Calculated properties

LaPtAu (space group Pmma) by r2SCAN meta-GGA => volume per atom 23 A^3/atom
ordered W<sub>0.75</sub>Mo<sub>0.25</sub> (space group Immm) by r2SCAN meta-GGA => volume per atom 16 A^3/atom
Cr<sub>2</sub>Pt<sub>8</sub>P (space group P4/mmm) by r2SCAN meta-GGA => volume per atom 15 A^3/atom
ThRhAs (space group P6<sub>3</sub>mc) by r2SCAN meta-GGA => volume per atom 21 A^3/atom